Computed values

Calculations on gaseous HfF2 (name: hafnium difluoride) with ωB97M-V without VV10//ωB97X-D3(BJ) (remark: not checked against measurements; the spin-orbit correction may lower a closed shell slightly too much) yield an average static electronic dipole polarizability of 9.96 Å^3.

With rev-vdW-DF2//r2SCAN+rVV10, we obtain for the reaction H(g) → H(surface) on initially unpassivated copper (111) surface with hydrogen adsorbed to an areal density of 4.6 atoms/nm² (0.66 nm² slab cell) (remark: r2SCAN+rVV10 missed its lab check) a mean ΔE$_{rxn}$ from zero up to this coverage of -2.64 eV.

Calculations on the third transition state in the aqueous cleavage of the Si-F bond of Si(OSiH3)2(OH)-F (a cluster model of fluorinated SiO2) by water (helped by HF) (3 further explicit waters, etchant at 1 mol/L, associative path; at this point: Si-F breaks and H transfer) with B3LYP-D4/C-PCM yield a d(Si–F) for the bond to the leaving group of 2.130 Å and an imaginary-mode frequency ν$_{i}$ (magnitude) of 133 cm-1.

With r2SCAN+rVV10, we obtain for polar orthorhombic (Pca21) ZrO2 with Sc on 6.25% of the cation sites and Nb on 6.25% of the cation sites (stress-free, one quasi-random Zr28Sc2Nb2O64 cell, uniform polarization reversal with oxygen crossing the cation planes, through Pbcm) a volume per cation site at the transition state of 32.83 Å^3 and a calculated bandgap energy (at the transition state) of 3.7 eV.

Calculations on an isolated pair of neutral Fe and Cs atoms (lowest electronic state found, relative to the separate atoms) with scalar-relativistic Hartree-Fock (remark: not checked against measurements) yield an E$_{int}$ at R = 0.7 Å of 681.2 eV, an E$_{int}$ at R = 0.8 Å of 424.9 eV, an E$_{int}$ at R = 0.9 Å of 265.8 eV, an E$_{int}$ at R = 1 Å of 167.4 eV, an E$_{int}$ at R = 1.1 Å of 109.2 eV and an E$_{int}$ at R = 1.2 Å of 73.81 eV.

Calculations on CdHf$_{2}$ (space group I4/mmm, no. 139) (geometry optimized at the r²SCAN level) with r2SCAN yield a ballistic-limit conductance per cross-sectional area, current crossing the (001) plane of 0.345 ×10¹⁵ S/m², a ballistic-limit conductance per cross-sectional area, current crossing the (100) plane of 0.429 ×10¹⁵ S/m², a ballistic-limit conductance per cross-sectional area, current crossing the (110) plane of 0.479 ×10¹⁵ S/m², a ballistic-limit conductance per cross-sectional area, current crossing the (101) plane of 0.429 ×10¹⁵ S/m² and a ballistic-limit conductance per cross-sectional area, current crossing the (111) plane of 0.479 ×10¹⁵ S/m².

With LDA, we obtain for wurtzite-type ZnO containing Hf at 4.17% of cation sites and charge-balancing cation vacancies at 4.17% of cation sites (fully relaxed, single Zn$_{44}$Hf$_{2}$O$_{48}$ SQS, single domain) (remark: not checked against measurements) a stiffness tensor element c$_{11}$ of 193 GPa, a stiffness tensor element c$_{12}$ of 120 GPa, a stiffness tensor element c$_{13}$ of 107 GPa, a stiffness tensor element c$_{33}$ of 180 GPa and a stiffness tensor element c$_{44}$ of 35 GPa.

Calculations on the Σ33 (714)[11-2] symmetric tilt grain boundary in CsCl-type RhAl with r2SCAN yield a distance from the center of the largest interstitial hole to the nearest nucleus of 2.21 Å.